With PET-MAD-S 1.6 (machine-learned potential), we obtain for monoclinic La4N2S3 (C2/c) (-3% uniaxial strain parallel to [010]) an E_strain of 7.009 meV atom⁻¹ and a uniaxial stress (+ tensile, − compressive) of -3.087 GPa.

With r²SCAN, we obtain for RbKSb2S4 (C2) (+0.8% biaxial strain in the (001) plane) an E_strain of 0.382 meV atom⁻¹ and an average in-plane normal stress (+ tensile, − compressive) of 0.238 GPa.

With LDA, we obtain for wurtzite BeS (P63mc) (+1.5% biaxial strain in the (11-20) plane, other dimensions held) an E_strain of 4.541 meV atom⁻¹ and an average in-plane normal stress (+ tensile, − compressive) of 3.636 GPa.

Calculations on GeSi3C4 (P-4m2) (+3% uniaxial strain along [001]) with PET-OMat-S (machine-learned potential) yield an E_strain of 9.273 meV atom⁻¹ and a uniaxial stress (+ tensile, − compressive) of 9.288 GPa.

Calculations on cubic SrCl2 ((111) plane strained biaxially by -1.2%) with r²SCAN yield an E_strain of 1.343 meV atom⁻¹ and an average in-plane normal stress (+ tensile, − compressive) of -0.537 GPa.

With EAM (force field), we obtain for NiCu4 (I4/m) (+1.2% biaxial strain in the (001) plane) an E_strain of 1.359 meV atom⁻¹ and an average in-plane normal stress (+ tensile, − compressive) of 1.483 GPa.

With Stillinger-Weber (force field), we obtain for rhombohedral ordered ZnSe0.5Te0.5 (R3m) ((0001) plane strained biaxially by +3%) an E_strain of 18.68 meV atom⁻¹ and an average in-plane normal stress (+ tensile, − compressive) of 3.583 GPa.

With PET-MAD-S 1.6+D3(BJ) (machine-learned potential), we obtain for monoclinic ordered Cd0.25Zn0.75Se0.5Te0.5 (Cm) (+3.6% (001) biaxial strain, out-of-plane dimension fixed) an E_strain of 23.22 meV atom⁻¹ and an average in-plane normal stress (+ tensile, − compressive) of 3.586 GPa.

Calculations on monoclinic MgSr5O6 (C2/m) ((100) plane strained biaxially by +3%) with LDA yield an E_strain of 17.16 meV atom⁻¹ and an average in-plane normal stress (+ tensile, − compressive) of 5.784 GPa.

Calculations on tetragonal SnZnSb2 (I-42d) (+1.5% (110) biaxial strain, out-of-plane dimension fixed) with GAM yield an E_strain of 3.427 meV atom⁻¹ and an average in-plane normal stress (+ tensile, − compressive) of 1.125 GPa.

With SevenNet-l3i5+D3(BJ) (machine-learned potential), we obtain for orthorhombic Ag2O3 (Fdd2) (+3% uniaxial strain parallel to [001]) an E_strain of 1.452 meV atom⁻¹ and a uniaxial stress (+ tensile, − compressive) of 1.153 GPa.

With PET-OMat-S (machine-learned potential), we obtain for triclinic ordered Mg0.5Hg0.5SnAs1.5P0.5 (P1) (+2.25% (001) biaxial strain, out-of-plane dimension fixed) an E_strain of 8.943 meV atom⁻¹ and an average in-plane normal stress (+ tensile, − compressive) of 2.128 GPa.

With r²SCAN, we obtain for monoclinic ordered CuIn0.5Ga0.5SeTe (C2) ((001) plane strained biaxially by -3%) an E_strain of 15.88 meV atom⁻¹ and an average in-plane normal stress (+ tensile, − compressive) of -3.313 GPa.

With LDA, we obtain for c-BN (-1% uniaxial strain parallel to [001]) an E_strain of 1.359 meV atom⁻¹ and a uniaxial stress (+ tensile, − compressive) of -7.546 GPa.

Calculations on β-Ga2O3 (-2.4% uniaxial strain parallel to [100]) with PBEsol yield an E_strain of 2.796 meV atom⁻¹ and a uniaxial stress (+ tensile, − compressive) of -3.206 GPa.

Calculations on monoclinic ZnAg2SiSSe3 (Cm) ((100) plane strained biaxially by -1.6%) with r2SCAN+D3(BJ) yield an E_strain of 3.285 meV atom⁻¹ and an average in-plane normal stress (+ tensile, − compressive) of -1.405 GPa.

Calculations on trigonal GaIn2AsSb2 (P3m1) ((0001) plane strained biaxially by +0.75%) with PBEsol yield an E_strain of 1.022 meV atom⁻¹ and an average in-plane normal stress (+ tensile, − compressive) of 0.722 GPa.

Calculations on cubic Mg2Si (Fm-3m) ((111) plane strained biaxially by +2%) with AM05 yield an E_strain of 6.351 meV atom⁻¹ and an average in-plane normal stress (+ tensile, − compressive) of 2.412 GPa.

Calculations on orthorhombic BiCa2Sb2 (Immm) ((100) plane strained biaxially by +2.4%) with PET-MAD-S 1.6 (machine-learned potential) yield an E_strain of 7.311 meV atom⁻¹ and an average in-plane normal stress (+ tensile, − compressive) of 1.544 GPa.

With LDA, we obtain for 2H-GaP ((11-20) plane strained biaxially by +0.5%) an E_strain of 0.610 meV atom⁻¹ and an average in-plane normal stress (+ tensile, − compressive) of 0.981 GPa.

Calculations on tetragonal ordered TlCd0.5Zn0.5F3 (P4/mmm) ((001) plane strained biaxially by +1.2%) with SevenNet-0 (machine-learned potential) yield an E_strain of 1.512 meV atom⁻¹ and an average in-plane normal stress (+ tensile, − compressive) of 1.190 GPa.

Calculations on tetragonal NbLi3O4 (I4/mmm) ((110) plane strained biaxially by +1.5%) with PET-OMat-S+D3(BJ) (machine-learned potential) yield an E_strain of 3.100 meV atom⁻¹ and an average in-plane normal stress (+ tensile, − compressive) of 3.765 GPa.

With PBEsol, we obtain for orthorhombic Ca3SiO (Imma) (-2.4% uniaxial strain parallel to [010]) an E_strain of 4.596 meV atom⁻¹ and a uniaxial stress (+ tensile, − compressive) of -3.146 GPa.

Calculations on alpha-quartz SiO2 (+1.5% uniaxial strain parallel to [0001]) with r²SCAN yield an E_strain of 0.904 meV atom⁻¹ and a uniaxial stress (+ tensile, − compressive) of 1.526 GPa.

Calculations on cubic AlB3N4 (P-43m) (-0.5% uniaxial strain parallel to [110]) with PET-OMAD-S+D3(BJ) (machine-learned potential) yield an E_strain of 0.305 meV atom⁻¹ and a uniaxial stress (+ tensile, − compressive) of -2.927 GPa.

With r²SCAN, we obtain for wurtzite BeO (P63mc) (-0.75% uniaxial strain along [0001]) an E_strain of 0.639 meV atom⁻¹ and a uniaxial stress (+ tensile, − compressive) of -3.542 GPa.

With LDA, we obtain for trigonal ordered Hf0.25Zr0.25Ti0.5S2 (P3m1) (-1% uniaxial strain parallel to [11-20]) an E_strain of 0.901 meV atom⁻¹ and a uniaxial stress (+ tensile, − compressive) of -1.438 GPa.

Calculations on tetragonal ordered Ge0.375Si0.625 (P-4m2) ((110) plane strained biaxially by +1.2%) with Tersoff (force field) yield an E_strain of 2.770 meV atom⁻¹ and an average in-plane normal stress (+ tensile, − compressive) of 1.744 GPa.

Calculations on rhombohedral AlBAs2 (R3m) (-3% uniaxial strain parallel to [1-100]) with r²SCAN yield an E_strain of 8.438 meV atom⁻¹ and a uniaxial stress (+ tensile, − compressive) of -4.947 GPa.

With r2SCAN+D4, we obtain for spinel CdIn2O4 (Fd-3m) (-1% uniaxial strain along [001]) an E_strain of 0.358 meV atom⁻¹ and a uniaxial stress (+ tensile, − compressive) of -0.818 GPa.

With MACE-MPA-0 (machine-learned potential), we obtain for Ni3In (Pm-3m) (-2.4% uniaxial strain along [001]) an E_strain of 2.791 meV atom⁻¹ and a uniaxial stress (+ tensile, − compressive) of -2.705 GPa.

Calculations on InAl2NAs2 (P3m1) (+3% biaxial strain in the (0001) plane, other dimensions held) with r²SCAN yield an E_strain of 21.75 meV atom⁻¹ and an average in-plane normal stress (+ tensile, − compressive) of 5.466 GPa.